Computed values

Sc3SnB [Pm-3m], neutral Sc vacancy, Sc-rich
functional: DFT (r2SCAN)
defect formation enthalpy ΔHf: 4.06 eV

C₂₀H₁₂FeN₈Pd [P-1]
functional: r²SCAN+rVV10
monolayer thickness t (top to bottom atomic plane): 14.37 Å
basal spacing of the crystal: 9.06 Å
minimum interatomic separation between neighbouring layers: 2.58 Å